Compound  Symmetry  Case  Theory  Remark  Result
Bi4As3  R-3m  neutral As interstitial, 28-atom cell  DFT-PBEsol  -  density of states N(E) averaged over approximately E_F ± 0.4 eV 0.490 states/eV per atom
SrMg2Rh  R3m  -  DFT-PBEsol  -  theoretical E_g 0.00 eV
Li2BaCaP2  No. 164  V_P (q = 0), calculated in a cell of 54 atoms  DFT-PBEsol  doubtful  total spin magnetic moment of the cell 0.180 μB; maximum local spin moment 0.007 μB
InGa3P2As2(010) surface  No. 8  8.0-Å-thick slab  DFT-PBEsol  -  ionization potential (IP) 5.14 eV
TiCo2Al2  R3m  -  DFT (r2SCAN)  -  density of states N(E) averaged over approximately E_F ± 0.4 eV 0.826 states/eV per atom; spin polarization near the Fermi level -26.85 %; maximum local spin moment 1.071 μB
Zr3Pd4Sb4  No. 121  Sb_i (q = 0), pure-element reservoirs, 33-atom supercell  DFT (LDA)  doubtful: it includes the strain energy of another functional's geometry  E_form 1.41 eV
Zr4RhCo  No. 97  -  DFT-PBEsol  -  density of states N(E) averaged over approximately E_F ± 0.4 eV 1.246 states/eV per atom
Ni6Zn2Ge  -  (10-10) film, about 12 Å thick (on the ordered crystal's own axes), with Pd for the outermost Ni  DFT (r2SCAN)  -  work function 4.84 eV
Pt2Al  Pnma  -  MEAM (force field)  -  average volume per atom 14.5 A^3/atom
Ag5CuSn2  No. 42  V_Ag (q = 0) (site 2 of 5), calculated in a cell of 32 atoms  vdW-DF  -  density of states N(E) averaged over approximately E_F ± 0.4 eV 0.285 states/eV per atom
Ba3Ca3As2P4  P-62m  neutral Ba vacancy, 36-atom cell, from the pure elements  SOGGA  doubtful: it includes the strain energy of another functional's geometry  E_form 4.15 eV
Hf2ZnC  P63/mmc  (10-10) surface, 5.6 Å film  DFT (r2SCAN)  -  density of states N(E) averaged over approximately E_F ± 0.2 eV 0.749 states/eV per atom
LiVSe2(11-20) surface  No. 160  13.4-Å-thick slab  DFT (LDA)  -  ionization potential (IP) 4.78 eV
IrNiGe2Si2  R-3m  -  DFT-PBEsol  -  density of states N(E) averaged over approximately E_F ± 0.4 eV 0.322 states/eV per atom
Mg2Cd2S3Se  Cmmm  neutral H interstitial, 32-atom cell, from the pure elements  hybrid DFT (HSE06)  doubtful: it includes the strain energy of another functional's geometry  E_form 1.54 eV
BaTeO4  P21/c  (001) surface, 13.5 Å film  LAK  -  ionization potential (IP) 5.61 eV
Mn8Si(110) surface  No. 139  20.8-Å-thick slab  DFT-PBEsol  doubtful  density of states N(E) averaged over approximately E_F ± 0.2 eV 1.126 states/eV per atom; spin polarization near the Fermi level -1.05 %; maximum local spin moment 2.637 μB
CaHfCu4Al2  P-6m2  Ti substituting for Hf, 1 in 4  AM05  doubtful: it includes the strain energy of another functional's geometry  substitution energy E_sub 0.27 eV
Cs2TeCl4Br2  I4/mmm  (101) surface, 12.2 Å film  rev-vdW-DF2  -  electron affinity χ 4.08 eV
Pd2AuSi4  No. 166  Si_Au (q = 0), pure-element reservoirs, 28-atom supercell  vdW-DF2  doubtful: it includes the strain energy of another functional's geometry  E_form 0.53 eV
Y5RuIr4  P4/mmm  -  OFR2  -  theoretical E_g 0.00 eV
V6IrAu  No. 200  B_i (q = 0), pure-element reservoirs, 32-atom supercell  DFT-PBEsol  -  E_form 1.70 eV
BaCu  R-3m  (11-20) surface, 8.7 Å film  rev-vdW-DF2  doubtful: it includes the strain energy of another functional's geometry  surface energy γ 0.57 J/m^2
Mg2Ga  P-62m  (10-10) surface, 13.4 Å film  v2-sregTM  doubtful  work function 3.90 eV
Nb3AsP2(100) surface  No. 43  3.6-Å-thick slab  DFT-PBEsol  -  mean nearest-neighbour (NN) spacing 2.500 Å; distance between the top and bottom atomic planes of the slab 3.182 Å; separation of the closest pair of atoms 2.441 Å
Zr2TiIr2In3  No. 38  Ta_Zr, 1 of 6 replaced  vdW-DF3-opt2  -  density of states N(E) averaged over approximately E_F ± 0.4 eV 0.509 states/eV per atom
ScAuSnS2Se(010) surface  No. 63  21.0-Å-thick slab  hybrid DFT (HSE06)  -  electron affinity χ 3.70 eV
Hf6PtSe2  No. 157  P_Se, 1 of 12 replaced  DFT-PBEsol  -  substitution energy E_sub -0.91 eV
Cs4RuO4(010) surface  No. 12  9.9-Å-thick slab  hybrid DFT (HSE06)  -  maximum local spin moment 1.149 μB
ScFe5Ga7  No. 44  -  vdW-DF-C09  -  density of states N(E) averaged over approximately E_F ± 0.4 eV 0.632 states/eV per atom; spin polarization near the Fermi level -19.49 %; maximum local spin moment 2.235 μB
Au3Ag2Zn2  No. 12  -  HISS  -  density of states N(E) averaged over approximately E_F ± 0.2 eV 0.218 states/eV per atom
Hf3Te2  No. 139  Ta_Hf (13-fold site), 1 of 15 replaced  MS-B86bl  -  density of states N(E) averaged over approximately E_F ± 0.4 eV 0.552 states/eV per atom